Computed values

Q: What does GGA-PBEsol give for trigonal BaTi₃₀Mo₆N₃₉ (barium titanium molybdenum nitride) in P3̄1m?
A: The energy of formation is -1.64 eV per atom.

Q: What does r²SCAN give for RbBiTe2 in R-3m?
A: The energy of formation is -0.73 eV per atom.

Q: What does the study of doping limits (r2SCAN+rVV10, against HSE06's band edges) give for triclinic NaInGeSe₄ in P1?
A: The n-type doping limit below the conduction-band bottom is 0.58 eV, the p-type doping limit above the valence-band top is 1.08 eV and the lower doping limit is 0.58 eV.

Task: estimate the r²SCAN result for cubic ZnNi₆O₈ (zinc nickel oxide) in Fm3̄m.
Answer: largest atomic moment 0.30 μB, magnetisation 0.14 T, size of the spin polarisation at Fermi level 100 % and lead of parallel spins over the best other order 11 meV per magnetic atom

Task: estimate the r²SCAN result for cubic Sc₃Cu₂Ga intermetallic in Fd3̄m.
Answer: net moment 0.00 μB per atom

Task: estimate the r²SCAN result for orthorhombic K₂TiAs₂ (potassium titanium arsenide) in Ibam.
Answer: volume 31.4 Å³ per atom

Task: estimate the r²SCAN result for the (110) facet of orthorhombic GaSn₂Br₅ (gallium tin bromide) in Cmcm.
Answer: surface energy 0.07 J/m²

Q: What does r²SCAN give for cubic ScZr₃Ru₄Te₄ (scandium zirconium ruthenium telluride) in P4̄3m?
A: The bulk modulus is 143 GPa.

Q: What does r2SCAN+rVV10 give for rhombohedral ordered CoSb₂.₂₅As₀.₇₅ in R3̄?
A: The theoretical band gap is 0.38 eV.

Task: estimate the r2SCAN+U+rVV10 result for monoclinic Cu₇RuV₈O₃₂ (copper ruthenium vanadium oxide) in C2/m (remark: the magnetic order is undecided).
Answer: largest atomic moment 0.71 μB, magnetisation 0.02 T and lead of parallel spins over the best other order -1 meV per magnetic atom

Q: What does r²SCAN give for tetragonal ZrCo₂GaAl₄ intermetallic in I4/mmm?
A: The shear modulus is 98 GPa and the Young's modulus is 237 GPa.

Q: What does r2SCAN+rVV10 give for orthorhombic CsAlTiO₄ (cesium aluminum titanium oxide) in Pna2₁?
A: The bulk modulus is 39 GPa.